{"formula": "tetragonal BaPbTiSnO₆", "sg": "P4₂/mmc", "case": "uniaxial [001] strain of -1.6%", "xc": "DFT (PBE)", "mean transverse normal strain [%]": 0.452}
{"formula": "ordered AlSe₀.₅S₀.₅", "case": "2D slab", "xc": "hybrid DFT (HSE06)", "VBM depth below vacuum [eV]": 6.59}
{"formula": "InAl2Sb3", "sg": "Imm2", "xc": "GW (G0W0@PBEsol)", "computed min. direct gap [eV]": 1.184}
{"formula": "monoclinic ordered W₀.₂₅Mo₀.₇₅", "sg": "P2/m", "case": "uniaxial [001] strain of -2.4%", "xc": "DFT (PBEsol)", "remark": "doubtful", "energy relative to the unstrained structure [meV per atom]": 10.77}
{"formula": "tetragonal ordered MgSe₀.₂₅Te₀.₇₅", "sg": "P-4m2", "xc": "MS2", "remark": "doubtful: it includes the strain energy of another functional's geometry", "formation energy [eV atom⁻¹]": -1.03}
{"formula": "rhombohedral Au₄InBi", "sg": "R3", "case": "uniaxial [0001] strain of +3%", "xc": "DFT (PBEsol)", "uniaxial stress (+ tensile, − compressive) [GPa]": 0.910}
{"formula": "hexagonal Au₆CSi₂", "sg": "P-62m", "case": "under 16 GPa pressure", "xc": "DFT (PBEsol)", "electronic DOS in a window of about ±0.2 eV centered on the Fermi energy [states/eV per atom]": 0.402}
{"formula": "rhombohedral BaSrHf₂Pd₄Bi₄", "sg": "R3m", "xc": "DFT (PBEsol)", "V/N [Å³ per atom]": 25.7}
{"formula": "trigonal InGa₃Se₃S", "sg": "P3m1", "case": "uniaxial [0001] strain of +0.5%", "xc": "PBE+D3(BJ)", "frequency of the lowest Γ-point optical mode (negative values denote imaginary frequencies) [1/cm]": 18.03}
{"formula": "monoclinic Sc₂AlGaO₆", "sg": "Cm", "case": "+1.2% equibiaxial strain in (010)", "xc": "DFT (PBE)", "energy relative to the unstrained structure [meV per atom]": 3.247, "average in-plane stress (tensile positive) [GPa]": 4.100}
{"formula": "CuPt-type In₀.₅Al₀.₅P", "xc": "DFT (PBEsol)", "V/N [Å³ per atom]": 22.8}
{"formula": "tetragonal Pb₅SSeTe₃", "sg": "I4mm", "xc": "DFT (PBE)", "computed min. direct gap [eV]": 0.541}